Computed values

With r2SCAN+rVV10, we obtain for an unsupported (010) nanosheet comprising 6 cationic layers of orthorhombic Pca21-HfO2 (c as the polar axis, uptake of 3 H2O per surface in a 26 Å² cell) (remark: not checked against measurements) a polar displacement ratio u_mid/u_bulk (mid-film component along u_bulk) of 107 %, an in-plane polar displacement of cations relative to anions at the film centre (magnitude) of 0.308 Å and a magnitude of the cation off-centring relative to the anions, perpendicular to the surface, at the centre of the film of 0.000 Å.